Simulation summary

Q: What does PET-OMat-S (machine-learned potential) give for Ba₂Li₂PSb (P6̄m2)?
A: The average volume per atom is 29.1 Å³/atom.

Q: What does r²SCAN+rVV10 give for the (010) surface of Pd₃Sb₂ (Ibam) (d_slab = 10.9 Å)?
A: The calculated energy gap is 0.00 eV.

Task: estimate the r²SCAN result for a neutral Ti vacancy (site 1 of 4) in Ti₇CN₆ (C2/m) (42-atom simulation cell).
Answer: mean outward relaxation of the nearest neighbours around the defect 0.077 Å and max. displacement of host atoms 0.112 Å

Q: What does r²SCAN give for vanadium on the Re site in ReLi₂O₃ (R3̄c) (1 out of 8)?
A: The average DOS within approximately ±0.4 eV of the Fermi level is 0.179 states/eV per atom, the degree of spin polarisation around EF is 74.87 %, the total spin moment per cell is 21.98 μ_B and the largest atomic spin magnetic moment is 1.750 μ_B.

Task: estimate the r²SCAN result for the (001) surface of B31 RhGe (d_slab = 12.9 Å).
Answer: average DOS within approximately ±0.2 eV of the Fermi level 0.439 states/eV per atom

Q: What does HISS give for GaMn₈Zr₃ (P3m1)?
A: The average DOS within approximately ±0.4 eV of the Fermi level is 0.352 states/eV per atom, the degree of spin polarisation around EF is -8.36 % and the largest atomic spin magnetic moment is 3.674 μ_B.

Q: What does mBEEF give for Ga₂MgGeN₄ (I4̄2m)?
A: The hole conductivity effective mass (directional harmonic mean) is 0.557 mₑ.

Q: What does r²SCAN give for AlAg₄ (I4/m)?
A: The a-axis length is 6.412 Å, the cell length c is 4.084 Å, the theoretical density is 9.068 g cm⁻³, the ⟨dNN⟩ is 2.833 Å and the shortest interatomic distance is 2.830 Å.

Q: What does r²SCAN+D3(BJ) give for the (110) surface of CaNbRh2 (P4/mmm) (4.4 Å film)?
A: The average DOS within approximately ±0.2 eV of the Fermi level is 0.773 states/eV per atom.

Q: What does PBEsol give for In₃AgNi₂ (Cmmm)?
A: The average DOS within approximately ±0.4 eV of the Fermi level is 0.459 states/eV per atom.

Task: estimate the rVV10 result for a neutral Te vacancy in Zr₂Se₃Te (C2/m) (36-atom simulation cell).
Answer: average DOS within approximately ±0.4 eV of the Fermi level 0.380 states/eV per atom

Q: What does LDA give for a neutral In interstitial in In4Se3S (Pm) (32-atom cell, from the pure elements) (remark: doubtful)?
A: The formation energy is 1.64 eV.

Q: What does PBEsol give for the (110) surface of AlRbS₂ (Ama2) (d_slab = 10.5 Å)?
A: The specific surface energy is 0.57 J/m^2.

Task: estimate the HSE06 result for Ag₈Rh (I4/mmm).
Answer: average volume per atom 17.1 Å³/atom

Q: What does HISS give for O on the F site (site 1 of 3) in PdCaF₅ (C2/c) (5% O doping) (remark: doubtful: a missing or small moment may come from starting with too little spin, or none)?
A: The total spin moment per cell is 1 μ_B and the largest atomic spin magnetic moment is 0.705 μ_B.

Task: estimate the PBEsol result for the (100) surface of HgCd₂SSe₂ (I4̄m2) (d_slab = 6.4 Å).
Answer: electron affinity χ 4.37 eV